Computed values

At the HSE06 hybrid DFT level, Nb2 Zn1 Zr2 (I4/mmm, #139) shows an average DOS within approximately ±0.2 eV of the Fermi level of 0.974 states/eV per atom.
At the HISS level, Pt1 Ti1 Zr2 (Ama2, #40) shows an average DOS within approximately ±0.2 eV of the Fermi level of 0.722 states/eV per atom.
According to MS-B86bl, Al1 Cu1 Pt2 (Pmmm, #47) has an average DOS within approximately ±0.2 eV of the Fermi level of 0.245 states/eV per atom and a mean Fermi speed of 8.347 10⁵ m/s.
At the rev-vdW-DF2 level, Ba2 Cu1 Zn1 (R3m, #160) shows an average DOS within approximately ±0.2 eV of the Fermi level of 0.862 states/eV per atom and a mean Fermi speed of 3.817 10⁵ m/s.
According to r2SCAN meta-GGA, Ge1 Si1 Sn2 (Pmm2, #25) ((001) biaxial strain, ε∥ = +1.5%, ε⊥ = 0) has an average DOS within approximately ±0.2 eV of the Fermi level of 0.041 states/eV per atom, a total energy per atom referenced to zero strain of 4.978 meV per atom and a mean in-plane stress σ∥ (positive = tensile) of 1.843 GPa.
At the r2SCAN-L level, D022 NbPd₃ ((110) biaxial strain, ε∥ = -1.5%, ε⊥ = 0) shows an average DOS within approximately ±0.2 eV of the Fermi level of 0.489 states/eV per atom, a mean Fermi speed of 4.495 10⁵ m/s, a total energy per atom referenced to zero strain of 10.77 meV per atom and a mean in-plane stress σ∥ (positive = tensile) of -7.639 GPa.
At the r2SCAN meta-GGA level, Mg2 Pd3 Si1 (R3̄m, #166) shows an average DOS within approximately ±0.2 eV of the Fermi level of 0.190 states/eV per atom.
According to HSE06 hybrid DFT, C1 Zn1 Zr2 (P6₃/mmc, #194) has an average DOS within approximately ±0.2 eV of the Fermi level of 0.497 states/eV per atom.
At the r2SCAN+SOC level, In3Ga2N4As (R3m) shows an average DOS within approximately ±0.2 eV of the Fermi level of 0.055 states/eV per atom.
At the r2SCAN meta-GGA level, Ca1 In1 Mg1 (P4/nmm, #129) (at p = 2 GPa) (remark: doubtful) shows an average DOS within approximately ±0.2 eV of the Fermi level of 0.360 states/eV per atom.
According to DFT-LDA, Al1 O1 Sr3 (Pm3̄m, #221) (fixed Sr₃InO cell) has an average DOS within approximately ±0.2 eV of the Fermi level of 1.037 states/eV per atom.
According to PBEsol+SOC, EuGe2-type BaSi₂ ((112̄0)-plane biaxial strain: -0.75%) has an average DOS within approximately ±0.2 eV of the Fermi level of 0.339 states/eV per atom and a mean Fermi speed of 5.553 10⁵ m/s.